First-principles data

WC predicts that a (010) film of HfCo6Zn5 (about 12 Å thick ({110} on the underlying cubic axes), with Hg for the outermost Zn) has a work function Φ of 3.63 eV. HISS predicts that the MgPdF₄(0 1 0) surface [Cmmm, No. 65] (13.3 Å thick layer) has a work function Φ of 5.85 eV. PBEsol predicts that the ordered ScTe₀.₅Se₀.₅(112̄0) surface [P6̄m2, No. 187] (7.7 Å thick layer) has a work function Φ of 3.46 eV. r2SCAN gives the Rh₃Cu₇(1 1 0) surface [C2/m, No. 12] (14.1 Å thick layer) a work function Φ of 4.71 eV. HSE06 gives the Sr₂NiCu(101̄0) surface [P6₃/mmc, No. 194] (7.2 Å thick layer) a work function Φ of 2.81 eV. rVV10 gives the (001) surface of IrNi2 [I4/mmm] (15.4 Å film) a work function Φ of 5.12 eV. sX-LDA gives the IrPTe(0 1 0) surface [Pmn2₁, No. 31] (19.6 Å thick layer) (remark: doubtful) a work function Φ of 5.09 eV. r2SCAN gives the (010) surface of Cs3NaTe4 [Immm] (9.7 Å film) a work function Φ of 3.55 eV. optB88-vdW gives a slab cut parallel to the (110) plane of NbWMo (~8 Å thick ({10-10} of the parent hexagonal lattice)) a work function Φ of 4.22 eV. r2SCAN+SOC gives the Ta₃AsP₂(112̄0) surface [P6̄m2, No. 187] (8.3 Å thick layer) a work function Φ of 4.33 eV. r2SCAN+SOC predicts that the (110) surface of La5CS4 [I4/m] (12.9 Å film) has a work function Φ of 2.23 eV. r2SCAN+rVV10 predicts that the Ti₅Co₆Ni(0 0 1) surface [Immm, No. 71] (11.8 Å thick layer) has a work function Φ of 4.55 eV. In experiments on GaSb (cubic, F-43m), the work function is 4.76 eV (300 K). TASK gives the (10-11) surface of GaSb [R-3m] (11.1 Å film) a work function Φ of 4.46 eV. PBEsol predicts that the Ta₂Ni₃(1 1 0) surface [P4/nmm, No. 129] (6.6 Å thick layer) has a work function Φ of 4.71 eV. GAM predicts that the Ni₃Sn₂Sb₂(0 1 0) surface [Cm, No. 8] (10.1 Å thick layer) has a work function Φ of 4.33 eV. PBEsol gives the Mn₃P(0 0 1) surface [Cmcm, No. 63] (3.4 Å thick layer) (remark: not the ground state) a work function Φ of 4.41 eV. HSE06 predicts that a sheet of CoSe2 [P-3m1] (2 layers) has a work function Φ of 6.11 eV. PBEsol gives the Ni₂Cu₂Al₃(112̄0) surface [R3m, No. 160] (4.0 Å thick layer) a work function Φ of 4.44 eV. LDA predicts that a sheet of MnS2 [P63mc] (4 layers) has a work function Φ of 5.99 eV. HSE06 predicts that the MoCu(1 1 0) surface [P4/mmm, No. 123] (9.0 Å thick layer) has a work function Φ of 4.06 eV. vdW-DF3-opt1 predicts that the (110) surface of Ti4NO [I41md] (12.3 Å film) (remark: doubtful: the cells may differ in a second way, such as a distortion that only some of them made, so their differences needn't come from the stated change) has a work function Φ of 3.58 eV. Measurements on W2C (phase not stated) find a work function of 4.58 eV (Richardson constant 190 A/cm2K2). HSEsol predicts that the epsilon-Fe2N-type W₂C(112̄0) surface (5.2 Å thick layer) has a work function Φ of 3.95 eV. rVV10 gives a slab cut parallel to the (001) plane of CaRhSn₂ (roughly 15 Å in thickness, outermost Sn sites occupied by In) a work function Φ of 4.15 eV. BLYP predicts that the Pd₃AuCu(0 0 1) surface [C2/c, No. 15] (8.9 Å thick layer) has a work function Φ of 4.89 eV. HSE06 gives a slab cut parallel to the (010) plane of Y₂PtGa₂ (~8 Å thick, indexed on the ordered crystal's axes, outermost Ga replaced by Pb) a work function Φ of 3.83 eV. PBEsol gives the Mg₂Zn₂Al(1 0 0) surface [P4/mbm, No. 127] (6.6 Å thick layer) a work function Φ of 3.77 eV. rVV10 predicts that a freestanding sheet of MgZnBi [C2/m, No. 12] (thickness of 3 layers) has a work function Φ of 4.15 eV. PBEsol+SOC predicts that the rock-salt CrN(0 0 1) surface (4.1 Å thick layer) (remark: not the ground state) has a work function Φ of 3.97 eV. r2SCAN gives the NbW₂Mo(1 1 0) surface [F4̄3m, No. 216] (4.5 Å thick layer) a work function Φ of 4.39 eV. WC gives a Pb_Ga center in a sheet of In₃GaSe₃S (1 out of 4) a work function Φ of 4.98 eV. HSE06 predicts that the SrCuNiP₂(1 0 0) surface [I4̄m2, No. 119] (12.0 Å thick layer) has a work function Φ of 3.44 eV. LDA gives the MgNbCo₂(1 1 0) surface [Fm3̄m, No. 225] (8.4 Å thick layer) a work function Φ of 4.60 eV.